Simulation summary

At the MACE-MPA-0 (machine-learned potential) level, MgRuGa (Cmcm) shows a ΔH_f of -0.26 eV atom⁻¹.